First-principles data

Compound	Space group	System	Method	Remark	Result
paramelaconite (Cu$_{4}$O$_{3}$)	-	Cr at the Cu position (2-fold site), 1/16 substitution	HISS	-	net spin moment of the cell 13 μB
ZrSSe	P2/m, monoclinic	two-dimensional structure, 4L	vdW-DF	-	hole mass (harmonic mean over directions) 0.202 m_e
SnGe$_{5}$	Pmm2, orthorhombic	neutral Sn monovacancy, 24-atom simulation cell	DFT-r2SCAN	-	mean outward shift of the defect site's first shell of neighbours -0.416 Å; largest shift of a host atom 0.583 Å
Ta3Sn	Pm-3n	Cu substituting for Ta, 1 in 24	HSEsol	-	density of states within about 0.4 eV of the Fermi level 0.618 states/eV per atom
Ge$_{4}$Se$_{3}$Te	Pm, monoclinic	-	vdW-DF	-	calculated widest gap near the Fermi level 0.760 eV; calculated gap between filled and empty levels 0.760 eV
ZrCo$_{4}$Pd	F$\bar{4}$3m, cubic	neutral antisite Zr on the Pd sublattice, 24-atom simulation cell	v2-sregTM	-	density of states within about 0.4 eV of the Fermi level 0.957 states/eV per atom; spin polarisation near the Fermi level -53.95 %; net spin moment of the cell 20.19 μB; largest spin moment on one atom 1.462 μB
ScMnFe$_{2}$C	P4/mmm, tetragonal	-	HSE12	-	net moment 1.59 μB per atom
AuCu2	I4/mmm	(110) surface, 10.8 Å film	DFT (LDA)	doubtful: it includes the strain energy of another functional's geometry	surface energy 1.48 J/m²
ScBi$_{2}$SbTe$_{6}$	Pm, monoclinic	Se at the Te position (site 1 of 6), 1/24 substitution	MACE-MPA-0+D3(BJ) (machine-learned potential)	-	substitution energy -0.51 eV
FePd$_{2}$Cu(100) surface	I4/mmm, tetragonal	9.7 Å thick film	LDA (VWN)	doubtful: it includes the strain energy of another functional's geometry	surface energy 2.26 J/m²
Be$_{4}$B (tetraberyllium boride)	P4/nmm, tetragonal	-	rev-vdW-DF2	-	density of states within about 0.2 eV of the Fermi level 0.089 states/eV per atom
Ti$_{4}$Nb$_{3}$(110) surface	I4/mmm, tetragonal	4.6 Å thick film	HISS	doubtful: it includes the strain energy of another functional's geometry	surface energy 2.09 J/m²
BaMgF$_{4}$ (barium magnesium tetrafluoride)	Cmc2$_{1}$, orthorhombic	(010)-oriented surface, 14.6 Å thick film	DFT-HSE06	-	mean distance to the nearest neighbour 2.079 Å; distance between the film's outermost nuclei 12.95 Å; shortest distance between two atoms 1.928 Å
MnNiV$_{2}$O$_{7}$	C2, monoclinic	-	DFT-r2SCAN	not the ground state	net moment 0.64 μB per atom
Mg$_{4}$Pd$_{5}$Au(110) surface	P4/mmm, tetragonal	4.5 Å thick film	r2SCAN+rVV10	-	surface energy 1.33 J/m²
KIrS$_{2}$(11$\bar{2}$0) surface	P$\bar{3}$m1, trigonal	3.7 Å thick film	MS-PBEl	-	ionization potential 3.00 eV
LiAgC2	P-6m2	(11-20) surface, 7.5 Å film	DFT-HSE06	-	surface energy 0.24 J/m²
B$_{4}$P$_{2}$AsSb	Cm, monoclinic	Ge at the As position, 1/4 substitution	WC	-	calculated widest gap near the Fermi level 0.597 eV; calculated gap between filled and empty levels 0.000 eV
NiAu$_{3}$	C2/m, monoclinic	-	DFT-PBEsol	-	density of states within about 0.4 eV of the Fermi level 0.779 states/eV per atom
Mn$_{4}$VFeGe$_{2}$N$_{2}$	I422, tetragonal	-	LAK	doubtful: it includes the strain energy of another functional's geometry	energy of mixing from Mn2FeGeN and Mn2VGeN in the I4/mcm structure -197.7 meV/atom
φ-AgIn$_{2}$	I4/mcm, tetragonal	Sr at the In position, 1/16 substitution	MS-PBEl	doubtful: it includes the strain energy of another functional's geometry	substitution energy -1.17 eV
TiTa6Nb2	P-3m1	Mo substituting for Nb, 1 in 8	DFT-r2SCAN	-	density of states within about 0.4 eV of the Fermi level 1.291 states/eV per atom
In$_{3}$AlAs$_{3}$Sb	Pmm2, orthorhombic	neutral In monovacancy (next to 3 As and 1 Sb), 32 atoms per supercell, pure elements as reference	DFT-PBEsol	-	defect formation energy 3.02 eV
CaMg$_{2}$CdTe$_{4}$	I4/mmm, tetragonal	-	DFT-r2SCAN	-	hole mass (harmonic mean over directions) 0.465 m_e; shear modulus (Hill average) 28.01 GPa; Young's modulus (Hill average) 70.31 GPa; elastic constant C11 88.45 GPa; elastic constant C12 24.02 GPa; elastic constant C13 28.18 GPa